First-principles data

monoclinic Li2MgSiTe4 (C2/m)
functional: r²SCAN+rVV10
formation energy: -0.60 eV/atom

orthorhombic Li3In2Se4F (Cmc21)
functional: r²SCAN
formation energy: -1.45 eV/atom

CaCu5O6 (P42/mmc)
functional: r²SCAN+U
formation energy: -1.12 eV/atom

monoclinic Ti7Mo3Te16 (Cm)
functional: r²SCAN
volume: 26.0 Å³/atom

orthorhombic Sn3O5Te (Pmn21)
functional: r²SCAN+rVV10
volume: 15.2 Å³/atom

triclinic BiTiSiO5 (P-1)
functional: r²SCAN+U+rVV10
remark: without spin-orbit coupling
theoretical band gap: 0.00 eV

tetragonal Mn3Sb2 (P42/mcm)
functional: r²SCAN
net magnetic moment: 0.00 μB/atom

monoclinic Ba3MgTe4 (P2/m)
functional: r²SCAN
net magnetic moment: 0.00 μB/atom